- LuZr$_2$N$_3$ (Immm): r2SCAN bulk modulus 239 GPa